r2SCAN+rVV10 gives Y8IrS3 in P63mc a net spin moment (with spin-orbit coupling) of 0.97 μB per formula unit.
r²SCAN predicts that HfTi4Se8 in R-3m has a net spin moment (with spin-orbit coupling) of 1.11 μB per formula unit.
r²SCAN gives Hf3Ti3Sn in P6_3/m a net spin moment (with spin-orbit coupling) of 0.20 μB per formula unit.
r²SCAN gives Hf3RuAl3Si2 in P-62m a net spin moment (with spin-orbit coupling) of 0.00 μB per formula unit.
r2SCAN+rVV10 gives Ra4UN4 in C2/m a net spin moment (with spin-orbit coupling) of 0.24 μB per formula unit.
r2SCAN+rVV10 gives Ba8PtN2 in C2/m a net spin moment (with spin-orbit coupling) of 1.21 μB per formula unit.
r2SCAN+rVV10 gives Ba6As2PTe in P2_1/c a net spin moment (with spin-orbit coupling) of 0.96 μB per formula unit.
r2SCAN+rVV10 predicts that V3Te2 in I4/mmm has a net spin moment (with spin-orbit coupling) of 0.75 μB per formula unit.